First-principles data

Within DFT-r2SCAN, Pt2CaSi2 [I4/mmm, no. 139] is found to have a volume of 17.4 Å³/atom.
RuRe2B [Cmcm, no. 63] was studied in DFT-r2SCAN, where its volume equals 12.1 Å³/atom.
Within DFT-HSE06, WSrBa2O6 [I4/m, no. 87] is found to have a volume of 15.7 Å³/atom.
Within r2SCAN+rVV10, As2SO8 [Cc, no. 9] is found to have a volume of 10.6 Å³/atom.